RPBE//rev-vdW-DF2 gives the (301) surface of CuAl2 (I4/mcm) (outer planes as cut: Cu/Al/Al/Cu at depths of 0.0/0.4/0.5/0.9 Å, axes: 6.0 × 6.0 × 4.9 Å) (remark: not checked against measurements) a γ_surf (at mid-range chemical potentials) of 1.24 J m-2.